Computed values

We ran r2SCAN+rVV10 on PbVO3(OH) (P-1) and found that its density is 5.60 g/cm³ and its cohesive energy is 5.06 eV/atom.
We ran r2SCAN meta-GGA on Pb3ZnTi4O12 (R3) and found that its density is 7.41 g/cm³, its energy above competing phases is 78 meV/atom and its cohesive energy is 5.63 eV/atom.
When PdK2Sb2 (Cmcm) is calculated with r2SCAN meta-GGA, the density is 4.31 g/cm³, the energy above competing phases is -22 meV/atom and the cohesive energy is 2.77 eV/atom.
When Pt4Re3 (P6_3/m) is calculated with r2SCAN meta-GGA, the density is 21.27 g/cm³, the energy above competing phases is -25 meV/atom, the cohesive energy is 6.69 eV/atom and the states at Fermi level is 0.47 per eV per atom.
When Hf4Ge6SbTe (Amm2) is calculated with r2SCAN+rVV10, the density is 10.11 g/cm³, the energy above competing phases is 7 meV/atom, the cohesive energy is 5.29 eV/atom and the states at Fermi level is 0.24 per eV per atom.
We ran r2SCAN+rVV10 on BiSbS3 (Pnma) and found that its density is 5.71 g/cm³, its energy above competing phases is 1 meV/atom and its cohesive energy is 3.28 eV/atom.
We ran PBE0 on CeCa16Si7O32 (Pm) and found that its density is 3.13 g/cm³ and its energy above competing phases is 39 meV/atom.
We ran r2SCAN0 on PdCa7Sr8O16 (P-1) and found that its density is 4.56 g/cm³ and its energy above competing phases is 102 meV/atom.
When InMo6Ta6Mg4GeC9 (Cm) is calculated with r2SCAN meta-GGA, the density is 9.15 g/cm³, the cohesive energy is 6.42 eV/atom and the states at Fermi level is 0.37 per eV per atom.
We ran r2SCAN meta-GGA on K6Ba2Pt15 (R-3m) and found that its density is 11.84 g/cm³, its energy above competing phases is 54 meV/atom, its cohesive energy is 4.52 eV/atom and its states at Fermi level is 0.41 per eV per atom.
We ran r2SCAN+U+rVV10 on KMoReO7 (Cmc21) and found that its density is 4.91 g/cm³ and its energy above competing phases is 30 meV/atom.
We ran r2SCAN+rVV10 on Ru2ZnSn (P4/mmm) and found that its density is 10.89 g/cm³, its energy above competing phases is 121 meV/atom, its cohesive energy is 4.65 eV/atom and its states at Fermi level is 0.87 per eV per atom.
We ran rev-vdW-DF2 on MoWS4 (Pnma) and found that its density is 6.28 g/cm³ and its energy above competing phases is -2 meV/atom.
We ran r2SCAN+rVV10 on SnNaP (Pnma) and found that its density is 3.85 g/cm³, its energy above competing phases is 114 meV/atom and its cohesive energy is 3.00 eV/atom.
We ran r2SCAN meta-GGA on Ti2CN (Fd-3m) and found that its density is 5.16 g/cm³, its energy above competing phases is 7 meV/atom, its cohesive energy is 6.94 eV/atom and its states at Fermi level is 0.32 per eV per atom.
When AgMg8Ni15O24 (Cm) is calculated with r2SCAN+U, the density is 5.81 g/cm³ and the energy above competing phases is 30 meV/atom.
We ran r2SCAN+U+rVV10 on VF4 (C2/c) and found that its density is 3.22 g/cm³ and its energy above competing phases is 20 meV/atom. When VF4 (hexagonal) is measured, the density is 3.25 g/cm³ (X-ray density).
When Cu2Ni3O8Te2 (R-3m) is calculated with r2SCAN+U, the density is 5.20 g/cm³ and the energy above competing phases is 181 meV/atom.
We ran r2SCAN meta-GGA on Pd15S2 (R-3) and found that its density is 10.71 g/cm³, its energy above competing phases is 21 meV/atom, its cohesive energy is 4.07 eV/atom and its states at Fermi level is 0.57 per eV per atom.
We ran r2SCAN+rVV10 on rock-salt SnS and found that its density is 5.19 g/cm³, its energy above competing phases is 90 meV/atom, its cohesive energy is 3.70 eV/atom and its states at Fermi level is 0.01 per eV per atom. As measured, SnS (Pnma) has a density of 5.08 g/cm³ (288 to 298 K) and a cohesive energy of 682 kJ/mol (heats of formation).
We ran r2SCAN+rVV10 on Sc2Sr3O5Te (P4/mmm) and found that its density is 4.94 g/cm³, its energy above competing phases is 13 meV/atom and its cohesive energy is 6.09 eV/atom.
When GdMg3BeB7F32 (P1) is calculated with r2SCAN+rVV10, the density is 3.23 g/cm³, the energy above competing phases is 37 meV/atom and the cohesive energy is 5.33 eV/atom.
When Ti12GeW2O32 (Fmmm) is calculated with r2SCAN+rVV10, the density is 5.09 g/cm³, the energy above competing phases is 23 meV/atom and the cohesive energy is 6.72 eV/atom.
When Ba3SrZrW3O6N6 (Cc) is calculated with r2SCAN+rVV10, the density is 7.76 g/cm³, the energy above competing phases is 81 meV/atom and the cohesive energy is 6.36 eV/atom.
When Ra7H12Cl2 (P-6) is calculated with r2SCAN meta-GGA, the density is 5.98 g/cm³, the energy above competing phases is -5 meV/atom and the cohesive energy is 2.84 eV/atom.
When NaSr9V6O25 (P3) is calculated with r2SCAN+U, the density is 3.90 g/cm³ and the energy above competing phases is 32 meV/atom.
When V2O5 (C2/m) is calculated with r2SCAN meta-GGA, the density is 3.38 g/cm³, the energy above competing phases is 13 meV/atom and the cohesive energy is 5.83 eV/atom. In experiments on V2O5 (Pmmn), the density is 3.32 g/cm³ (293 K) and the cohesive energy is 5.6292 eV per atom (0 K).
When Zr8O8TeSe3S4 (P4mm) is calculated with r2SCAN+rVV10, the density is 5.92 g/cm³, the energy above competing phases is 14 meV/atom and the cohesive energy is 6.62 eV/atom.
We ran r2SCAN+rVV10 on Ta2BaS4 (Pbcm) and found that its density is 6.81 g/cm³, its energy above competing phases is -3 meV/atom and its cohesive energy is 6.10 eV/atom.
We ran r2SCAN+rVV10 on CaBa2B2N4 (R-3m) and found that its density is 4.28 g/cm³, its energy above competing phases is -12 meV/atom and its cohesive energy is 5.59 eV/atom.
When SnFeTi (F-43m) is calculated with r2SCAN meta-GGA, the density is 6.56 g/cm³, the energy above competing phases is 136 meV/atom, the cohesive energy is 4.29 eV/atom and the states at Fermi level is 0.47 per eV per atom.
We ran r2SCAN+rVV10 on Ti13Se8S18 (P-3m1) and found that its density is 3.87 g/cm³, its energy above competing phases is 1 meV/atom, its cohesive energy is 5.06 eV/atom and its states at Fermi level is 0.10 per eV per atom.